Computed values

Compound & Space group & Functional & Result \\
\hline
Ta2NiRu & I4/mmm, No. 139 & r2SCAN meta-GGA & total DOS at the Fermi energy calculated with SOC 0.63 per eV per atom; SOC-corrected cohesive energy 6.68 eV atom⁻¹ \\
benitoite-type TlGe3TaO9 & - & r2SCAN meta-GGA & occupation n_6s per Tl atom 1.9; occupied Tl 6s band centre relative to the VBM -1.89 eV; occupation n_6p per Tl atom 0.4; occupied Tl 6p band centre relative to the VBM -2.07 eV; occupation n_4s per Ge atom 0.5; occupied Ge 4s band centre relative to the VBM -7.47 eV \\
CuGaAl & F-43m, No. 216 & r2SCAN meta-GGA & Cu-3d N(EF) per eV per Cu atom 0.053; Ga-4s N(EF) per eV per Ga atom 0.039; Ga-4p N(EF) per eV per Ga atom 0.33; Al-3p N(EF) per eV per Al atom 0.24 \\
C17H11Cl2CuN3 & P-1 & HSE06 hybrid DFT & max abs(m) in Cu atomic spheres 0.72 Bohr magnetons \\
SnAs4Te7 & P-3m1, No. 164 & r2SCAN+rVV10 & average volume per atom 28.6 Å^3/atom \\
Mn3GeCl8 & R-3m, No. 166 & r2SCAN+U+rVV10 & Mn-site Vzz 1.05 ×10²¹ V/m²; (Vxx − Vyy)/Vzz at the Mn site 0.48; size of the Mn NMR quadrupolar coupling CQ 8.38 MHz; highest-frequency Mn NQR line 2.41 MHz; Ge-site Vzz 1.50 ×10²¹ V/m²; (Vxx − Vyy)/Vzz at the Ge site 0.00 \\
Fe5B2 & Cmmm & r2SCAN meta-GGA & K0 208 GPa \\
RbMnTiCl6 & C2/c, No. 15 & r2SCAN+U+rVV10 & formation enthalpy -1.90 eV atom⁻¹ \\
Cu3Co3Se8 & R-3m, No. 166 & r2SCAN meta-GGA & density of states at the Fermi energy 0.48 per eV per atom \\
Na2MgRhO4 & P2/m & r2SCAN meta-GGA & Mg-site Vzz 0.89 ×10²¹ V/m²; (Vxx − Vyy)/Vzz at the Mg site 0.77; size of the Mg NMR quadrupolar coupling CQ 4.28 MHz; highest-frequency Mg NQR line 1.18 MHz; Rh-site Vzz -5.98 ×10²¹ V/m²; (Vxx − Vyy)/Vzz at the Rh site 0.81 \\
ZrTi4Rh & C2/m & r2SCAN meta-GGA & maximum spin moment within an atomic sphere 0.29 Bohr magnetons \\
SmCr2Si2 & I4/mmm, No. 139 & r2SCAN meta-GGA & ρ × λ (worst axis) 26.4 ×10⁻¹⁶ Ω m² \\